Within r2SCAN+rVV10, CsKS3Ti in C2/c is found to have a mean Bader charge (Cs) of 0.81 e, a mean Bader charge (K) of 0.81 e, a mean Bader charge (Ti) of 1.85 e and a mean Bader charge (S) of -1.16 e.
Within DFT-r2SCAN, Ag3Ge5Sr6 in Cm is found to have a mean Bader charge (Sr) of 1.34 e, a mean Bader charge (Ag) of -0.61 e and a mean Bader charge (Ge) of -1.24 e.
Ti4IrSb2 in I4/mcm was studied in DFT-r2SCAN, where its mean Bader charge (Ti) equals 1.22 e, its mean Bader charge (Ir) equals -2.13 e and its mean Bader charge (Sb) equals -1.39 e.
Within r2SCAN+U, VSbO2Cl in P21/m is found to have a mean Bader charge (V) of 1.49 e, a mean Bader charge (Sb) of 1.92 e, a mean Bader charge (O) of -1.34 e and a mean Bader charge (Cl) of -0.74 e.
Within r2SCAN+rVV10, InSSb in Cm is found to have a mean Bader charge (In) of 1.00 e, a mean Bader charge (Sb) of -0.03 e and a mean Bader charge (S) of -0.97 e.
Within DFT-r2SCAN, HfMgSn2 in R-3m is found to have a mean Bader charge (Mg) of 1.48 e, a mean Bader charge (Hf) of 0.85 e and a mean Bader charge (Sn) of -1.17 e.
Within DFT-r2SCAN, ZrTi4S8 in R-3m is found to have a mean Bader charge (Zr) of 2.06 e, a mean Bader charge (Ti) of 1.75 e and a mean Bader charge (S) of -1.13 e.
Within DFT-r2SCAN, Fe2Si2Yb in I4/mmm is found to have a mean Bader charge (Yb) of 1.44 e, a mean Bader charge (Fe) of 0.03 e and a mean Bader charge (Si) of -0.75 e.
Within DFT-r2SCAN, Cu3La4O4S4 in I-42m is found to have a mean Bader charge (La) of 2.05 e, a mean Bader charge (Cu) of 0.49 e, a mean Bader charge (O) of -1.33 e and a mean Bader charge (S) of -1.08 e.
Within DFT-r2SCAN, C14 Fe2Sc in P6_3/mmc is found to have a mean Bader charge (Sc) of 1.42 e and a mean Bader charge (Fe) of -0.71 e.
MnFe2Cl6 in Ibam was studied in r2SCAN+U+rVV10, where its mean Bader charge (Mn) equals 1.44 e, its mean Bader charge (Fe) equals 1.35 e and its mean Bader charge (Cl) equals -0.69 e.
Within DFT-r2SCAN, FrLa2LiO4 in Cmcm is found to have a mean Bader charge (Fr) of 0.79 e, a mean Bader charge (Li) of 0.88 e, a mean Bader charge (La) of 2.05 e and a mean Bader charge (O) of -1.44 e.
Within DFT-r2SCAN, CoRhTe4 in P21/c is found to have a mean Bader charge (Co) of 0.32 e, a mean Bader charge (Rh) of -0.16 e and a mean Bader charge (Te) of -0.04 e.
Within r2SCAN+rVV10, CsCu2I2Br in P21/m is found to have a mean Bader charge (Cs) of 0.83 e, a mean Bader charge (Cu) of 0.41 e, a mean Bader charge (I) of -0.55 e and a mean Bader charge (Br) of -0.54 e.
Li2MnSe4Y in P2/m was studied in DFT-r2SCAN, where its mean Bader charge (Li) equals 0.90 e, its mean Bader charge (Y) equals 1.95 e, its mean Bader charge (Mn) equals 1.22 e and its mean Bader charge (Se) equals -1.24 e.
Within DFT-r2SCAN, B6ClO10Rb3 in R3m is found to have a mean Bader charge (Rb) of 0.87 e, a mean Bader charge (B) of 2.43 e, a mean Bader charge (O) of -1.64 e and a mean Bader charge (Cl) of -0.85 e.
Within DFT-r2SCAN, Sr3Ni2Cu2P4 in P-3m1 is found to have a mean Bader charge (Sr) of 1.39 e, a mean Bader charge (Ni) of 0.12 e, a mean Bader charge (Cu) of -0.09 e and a mean Bader charge (P) of -1.06 e.
Within DFT-r2SCAN, CrS8Ta4 in P6_3/mmc is found to have a mean Bader charge (Cr) of 1.34 e, a mean Bader charge (Ta) of 1.68 e and a mean Bader charge (S) of -1.01 e.
C28H32CdN2O4P2S4 in P-1 was studied in r2SCAN+rVV10, where its mean Bader charge (N) equals -1.33 e, its mean Bader charge (H) equals 0.06 e, its mean Bader charge (Cd) equals 1.12 e, its mean Bader charge (C) equals 0.12 e, its mean Bader charge (P) equals 2.57 e and its mean Bader charge (O) equals -1.26 e.
Within DFT-r2SCAN, Nb2Ta2Ti3 in C2/m is found to have a mean Bader charge (Ti) of 0.66 e, a mean Bader charge (Ta) of -0.78 e and a mean Bader charge (Nb) of -0.21 e.
Hf4N8Zr3 in C2/m was studied in DFT-r2SCAN, where its mean Bader charge (Hf) equals 2.21 e, its mean Bader charge (Zr) equals 2.10 e and its mean Bader charge (N) equals -1.89 e.
Within DFT-r2SCAN, K3Cr11S18 in C2/m is found to have a mean Bader charge (K) of 0.84 e, a mean Bader charge (Cr) of 1.40 e and a mean Bader charge (S) of -0.99 e.
LiAlPo2 in I-42d was studied in r2SCAN+rVV10, where its mean Bader charge (Li) equals 0.87 e, its mean Bader charge (Al) equals 1.81 e and its mean Bader charge (Po) equals -1.34 e.
Within DFT-r2SCAN, AsB2Pd8 in C2/m is found to have a mean Bader charge (Pd) of -0.11 e, a mean Bader charge (B) of 0.38 e and a mean Bader charge (As) of 0.09 e.
Au8CaSn2 in Immm was studied in DFT-r2SCAN, where its mean Bader charge (Ca) equals 1.48 e, its mean Bader charge (Au) equals -0.38 e and its mean Bader charge (Sn) equals 0.78 e.
Within DFT-r2SCAN, alpha-TeO2 in P41212 is found to have a mean Bader charge (Te) of 2.47 e and a mean Bader charge (O) of -1.24 e.
Cl5Cs2CuPb in Cmc2_1 was studied in r2SCAN+rVV10, where its mean Bader charge (Cs) equals 0.86 e, its mean Bader charge (Pb) equals 1.29 e, its mean Bader charge (Cu) equals 0.60 e and its mean Bader charge (Cl) equals -0.72 e.
Within DFT-r2SCAN, Th2ZrB6C3 in P6/mmm is found to have a mean Bader charge (Th) of 2.11 e, a mean Bader charge (Zr) of 1.66 e, a mean Bader charge (B) of 0.23 e and a mean Bader charge (C) of -2.41 e.
La2IrAl8 in P4/mmm was studied in DFT-r2SCAN, where its mean Bader charge (La) equals 0.95 e, its mean Bader charge (Ir) equals -4.92 e and its mean Bader charge (Al) equals 0.38 e.
NaLi2SbBr6 in R3 was studied in r2SCAN+rVV10, where its mean Bader charge (Na) equals 0.87 e, its mean Bader charge (Li) equals 0.91 e, its mean Bader charge (Sb) equals 1.45 e and its mean Bader charge (Br) equals -0.69 e.
MgPt6Sb in P4/mmm was studied in DFT-r2SCAN, where its mean Bader charge (Mg) equals 1.66 e, its mean Bader charge (Pt) equals -0.46 e and its mean Bader charge (Sb) equals 1.09 e.
Within DFT-r2SCAN, AgCu3Cr8Se16 in R3m is found to have a mean Bader charge (Ag) of 0.36 e, a mean Bader charge (Cu) of 0.51 e, a mean Bader charge (Cr) of 1.24 e and a mean Bader charge (Se) of -0.74 e.